DFT results

Q: What does r2SCAN meta-GGA give for Ba2Ga3Sn (Pmm2)?
A: The elastic constant (C44) is 28.0 GPa, the elastic constant (C55) is 38.8 GPa and the elastic constant (C66) is 29.0 GPa.

Q: What does r2SCAN meta-GGA give for Sr$_{5}$Ge$_{5}$Si$_{2}$ (No. 12)?
A: The interband ε2 (0.5 eV) is 27, the interband ε2 (0.75 eV) is 18, the interband ε2 (1 eV) is 13, the interband ε2 (1.25 eV) is 11, the interband ε2 (1.5 eV) is 15 and the interband ε2 (2 eV) is 14.

Task: estimate the r2SCAN meta-GGA result for Mn5Ga2Si (I4/mmm).
Answer: mean Bader charge (Mn) 0.23 e, mean Bader charge (Ga) -0.24 e and mean Bader charge (Si) -0.65 e

Q: What does r2SCAN meta-GGA give for Cu$_{6}$GaSi (No. 187)?
A: The reflectance (450 nm) is 50 %, the reflectance (550 nm) is 42 %, the reflectance (633 nm) is 69 % and the reflectance (650 nm) is 76 %.

Task: estimate the HSE06 hybrid DFT result for K$_{2}$CaRhO$_{4}$ (No. 10).
Answer: calculated band gap 0.95 eV

Task: estimate the HSE06 hybrid DFT result for K$_{3}$Co$_{2}$H$_{9}$ (No. 194).
Answer: calculated band gap 3.90 eV

Q: What does r2SCAN meta-GGA give for Sr5Au2 (C2/c) (remark: elastically unstable)?
A: The elastic constant (C44) is 14.9 GPa, the elastic constant (C55) is 13.7 GPa, the elastic constant (C66) is -0.6 GPa, the elastic constant (C15) is -1.5 GPa, the elastic constant (C25) is -1.0 GPa and the elastic constant (C35) is -1.7 GPa.

Q: What does r²SCAN+rVV10 give for NiVSe$_{4}$ (No. 8)?
A: The bulk modulus is 41 GPa.

Q: What does r²SCAN+rVV10 give for Ba$_{4}$BiP (No. 123)?
A: The interband ε2 (3 eV) is 10 and the interband ε2 (5 eV) is 6.5.

Q: What does r2SCAN meta-GGA give for Ti$_{6}$PtAs$_{2}$ (No. 189)?
A: The colour CIELAB (L*) is 79, the colour CIELAB (a*) is 3, the colour CIELAB (b*) is 6 and the colour CIELAB (C*) is 7.

Q: What does r²SCAN+rVV10 give for La$_{2}$RhAgBi$_{4}$ (No. 115)?
A: The states at the Fermi level is 0.61 per eV per atom.

Q: What does r²SCAN+rVV10 give for TlHgGaCl$_{4}$ (No. 12)?
A: The field gradient Vzz (Tl) is -6.37 ×10²¹ V/m², the field gradient's asymmetry (Tl) is 0.57, the field gradient Vzz (Ga) is 1.25 ×10²¹ V/m², the field gradient's asymmetry (Ga) is 0.89, the quadrupole coupling size (Ga) is 5.15 MHz and the highest NQR line (Ga) is 2.90 MHz.